Computed values

1. BaCu₉Ge₄ (I4/mcm, #140): r2SCAN bulk modulus 114 GPa
2. DyGe₂Ni (Cmcm, #63): r2SCAN bulk modulus 112 GPa